Crystal  Symmetry  Functional  Result
monoclinic AgMnO₄V  Pc  r2SCAN  calculated electronic band gap 2.0 eV
monoclinic F₅Lu₂ORb  Pm  r2SCAN  total magnetic moment per atom 0.0 μB per atom
tetragonal BaN₂Ta  P4/nmm  r2SCAN  total magnetic moment per atom 0.1 μB per atom
Ba3Sr4V2O11  I4/mmm  r2SCAN+U+rVV10  crystallographic density D_x 5.54 g cm⁻³
monoclinic B₂F₇Li  P2₁  PBE  crystallographic density D_x 2.02 g cm⁻³; energy above the convex hull of competing phases 7 meV/atom; cohesive energy 5.13 eV per atom
monoclinic Cl₄F₂MoW  Cm  r2SCAN+rVV10  total magnetic moment per atom 0.0 μB per atom
Cs2Ga2Sn3O10  C2/m  r2SCAN  modulus of rigidity (G) 52 GPa; modulus of elasticity 137 GPa
Na2MgGeO4  Pc  r2SCANh  total magnetic moment per atom 0.0 μB per atom